Computed values

formula & symmetry & case & theory & remark & ²⁵Mg isotropic hyperfine coupling constant [MHz] & anisotropic ²⁵Mg hyperfine coupling constant b (A∥ = a + 2b) [MHz] \\
\hline
MgO & Fm-3m, cubic & oxygen-site fluorine paired with a hydrogen interstitial defect, charge +1, spin 1/2, about C3v symmetry, nucleus: Mg with 1 H at 2.00 Å and 6 O at 2.08 to 2.16 Å, 2.0 Å from the atom with the most spin & PBEsol on HSE06 geometries & this charge is never the stable one; the isotropic part lacks core polarization & 2.68 & -0.22 \\
alpha-Al2O3 & R-3c & Mg on Al's site next to Y on Al's site, charge +2, spin 3/2, about C1 symmetry, nucleus: Mg with 5 O at 1.89 to 2.41 Å, part of the defect, 2.52 Å from the atom with the most spin & r2SCAN on HSE06 geometries & the isotropic part lacks core polarization & 1.23 & -0.05 \\
4H-SiC & P6₃mc, hexagonal & silicon-site magnesium paired with silicon-site vanadium, 4H polytype, charge 0, spin 1/2, on the hexagonal site of Si and the quasi-cubic site of Si, about C1 symmetry, nucleus: Mg with 4 C at 2.06 to 2.16 Å, part of the defect, 2.16 Å from the atom with the most spin & DD-PBE0 on HSE06 geometries & rough, as it's sensitive to the k-mesh; the isotropic part lacks core polarization & 7.58 & -3.21 \\